First-principles data

Crystal; Symmetry; Case; Method; Computed smallest direct gap [eV]; lab value
hexagonal La2O3; P-3m1; +1% uniaxial strain along [1-100]; r²SCAN; 4.365; La2O3 (C-form, Ia-3): optical gap = 5.6 eV (film, onset of strong absorption, UV absorption edge)